- cubic krypton (Fm-3m, cubic): PET-MAD-S 1.6+D3(BJ) (machine-learned potential) atomic volume 47 A^3/atom
- tetragonal NaMnAs (P4/nmm, tetragonal), under 4.5 GPa: HSE06 (remark: doubtful: it relaxed to a cell whose proportions differ from the given one's by over 8%) atomic volume 20 A^3/atom
- triclinic Pt3Ni2 (P-1, triclinic), in the ferromagnetic phase: r2SCAN density of states N(E) averaged over approximately EF ± 0.2 eV 0.866 states/eV per atom, spin polarisation in the vicinity of the Fermi level -56.79 %, largest single-site spin moment (m_max) 1.028 μ_B
- orthorhombic Ba2BiTaO6 (Pmm2, orthorhombic), uniaxially strained by -3% along [010]: PBEsol (remark: doubtful) orientationally averaged effective hole mass (harmonic average) 1.071 m_e
- Pd2ZrPb3 (Fmm2): HSEsol atomic volume 21 A^3/atom
- tetragonal Co3Ni (I4/mmm, tetragonal), uniaxially strained by -1% along [110]: PBEsol atomic volume 10 A^3/atom
- tetragonal Sc5IrGa2 (I4/mmm, tetragonal): MACE-MPA-0 (machine-learned potential) lowest zone-center optical phonon frequency (negative if imaginary) 29.02 cm⁻¹
- rhombohedral BaTaP2 (R-3m, rhombohedral): PET-OMat-S (machine-learned potential) lowest zone-center optical phonon frequency (negative if imaginary) 73.12 cm⁻¹
- cubic MnAl12 (Im-3, cubic), biaxially strained by +1.5% in the (001) plane, cell otherwise fixed: HSE06 computed band gap Eg 0.0 eV
- monoclinic ZnGe2O5 (C2/c, monoclinic): PBEsol (remark: doubtful) orientationally averaged effective hole mass (harmonic average) 2.389 m_e
- LuGe3 (Cmcm): AM05 (remark: doubtful: it includes the strain energy of another functional's geometry) formation energy from the elements -0.5 eV atom⁻¹
- tetragonal Zr4RuRh (P4/mmm, tetragonal): PET-OMat-S (machine-learned potential) atomic volume 19 A^3/atom